Calculated properties

- gudmundite (FeSSb): r2SCAN+rVV10 net spin moment 0.00 μB/atom
- Ba2BiVO6 (Cmc21): HSE06 hybrid DFT computed bandgap 4.03 eV